Calculated properties

Calculations on trigonal Ga1 In1 Sb2 in P3m1, trigonal (1/1 SL) with DFT (PBEsol) yield a transverse acoustic velocity v<sub>T</sub> in polycrystalline form of 2.054 km s⁻¹ and an elastic Debye temperature θ<sub>D</sub> of 215.6 K.